{"compound": "SrSi7N10", "space_group": "Pc", "method": "r²SCAN", "remark": "signs depend on the cell's orientation", "nonlinear optical coefficient d31 [pm/V]": -0.85, "nonlinear optical coefficient d12 [pm/V]": 0.66, "nonlinear optical coefficient d13 [pm/V]": -0.61, "nonlinear optical coefficient d11 [pm/V]": -0.24, "nonlinear optical coefficient d32 [pm/V]": 0.20, "nonlinear optical coefficient d33 [pm/V]": 0.04}
{"compound": "sulvanite-type copper niobium selenide", "method": "r²SCAN", "remark": "signs depend on the cell's orientation", "nonlinear optical coefficient d14 [pm/V]": -11.1}
{"compound": "TlZnAsO4", "space_group": "P21", "method": "r²SCAN", "remark": "signs depend on the cell's orientation", "nonlinear optical coefficient d22 [pm/V]": 2.83, "nonlinear optical coefficient d23 [pm/V]": -1.22, "nonlinear optical coefficient d16 [pm/V]": -0.64, "nonlinear optical coefficient d14 [pm/V]": 0.11}
{"compound": "copper aluminum ditelluride", "space_group": "Pm", "method": "r²SCAN", "remark": "signs depend on the cell's orientation", "nonlinear optical coefficient d32 [pm/V]": -20.5, "nonlinear optical coefficient d31 [pm/V]": 16.0, "nonlinear optical coefficient d11 [pm/V]": 14.2, "nonlinear optical coefficient d13 [pm/V]": 11.9, "nonlinear optical coefficient d12 [pm/V]": 3.91, "nonlinear optical coefficient d33 [pm/V]": -0.74}
{"compound": "W2MoTe6", "space_group": "P3m1", "method": "r²SCAN", "remark": "signs depend on the cell's orientation", "nonlinear optical coefficient d22 [pm/V]": 7.27, "nonlinear optical coefficient d33 [pm/V]": 3.67, "nonlinear optical coefficient d31 [pm/V]": -1.08}
{"compound": "AgAlSiS4", "space_group": "I-4", "method": "r²SCAN", "remark": "signs depend on the cell's orientation", "nonlinear optical coefficient d14 [pm/V]": -7.81, "nonlinear optical coefficient d31 [pm/V]": 4.64}
{"compound": "Ag2CdSiTeSe3", "space_group": "Cm", "method": "r²SCAN", "remark": "signs depend on the cell's orientation", "nonlinear optical coefficient d31 [pm/V]": 49.9, "nonlinear optical coefficient d11 [pm/V]": 34.1, "nonlinear optical coefficient d13 [pm/V]": 27.7, "nonlinear optical coefficient d33 [pm/V]": 14.6, "nonlinear optical coefficient d32 [pm/V]": -12.1, "nonlinear optical coefficient d12 [pm/V]": 6.45}
{"compound": "LaYO2(CN2)", "space_group": "P3m1", "method": "r²SCAN", "remark": "signs depend on the cell's orientation", "nonlinear optical coefficient d33 [pm/V]": -1.56, "nonlinear optical coefficient d22 [pm/V]": -0.91, "nonlinear optical coefficient d31 [pm/V]": -0.57}
{"compound": "ordered In0.25Al0.75P", "space_group": "P-43m", "method": "r²SCAN", "remark": "signs depend on the cell's orientation", "nonlinear optical coefficient d14 [pm/V]": 24.6}
{"compound": "InGaSnF6", "space_group": "P3m1", "method": "r²SCAN", "remark": "signs depend on the cell's orientation", "nonlinear optical coefficient d22 [pm/V]": 1.30, "nonlinear optical coefficient d31 [pm/V]": 0.75, "nonlinear optical coefficient d33 [pm/V]": -0.60}
{"compound": "Tl3TaS4", "space_group": "I-43m", "method": "r²SCAN", "remark": "signs depend on the cell's orientation", "nonlinear optical coefficient d14 [pm/V]": 8.27}
{"compound": "VIrSn", "space_group": "F-43m", "method": "r²SCAN", "remark": "signs depend on the cell's orientation", "nonlinear optical coefficient d14 [pm/V]": 218}
{"compound": "AgCuIn2Sn2S8", "space_group": "Imm2", "method": "r²SCAN", "remark": "signs depend on the cell's orientation", "nonlinear optical coefficient d32 [pm/V]": -34.6, "nonlinear optical coefficient d33 [pm/V]": 27.6, "nonlinear optical coefficient d31 [pm/V]": 17.7}
{"compound": "magnesium tin nitride", "space_group": "I-42d", "method": "r²SCAN", "remark": "signs depend on the cell's orientation", "nonlinear optical coefficient d14 [pm/V]": 6.04}
{"compound": "Zr3O3N2", "space_group": "Cm", "method": "r²SCAN", "remark": "signs depend on the cell's orientation", "nonlinear optical coefficient d12 [pm/V]": -7.77, "nonlinear optical coefficient d13 [pm/V]": 6.17, "nonlinear optical coefficient d33 [pm/V]": 1.99, "nonlinear optical coefficient d11 [pm/V]": -1.48, "nonlinear optical coefficient d32 [pm/V]": -0.75, "nonlinear optical coefficient d31 [pm/V]": -0.39}
{"compound": "Au2SnS3", "space_group": "Cmc21", "method": "r²SCAN", "remark": "signs depend on the cell's orientation", "nonlinear optical coefficient d32 [pm/V]": -22.5, "nonlinear optical coefficient d31 [pm/V]": -11.5, "nonlinear optical coefficient d33 [pm/V]": 3.31}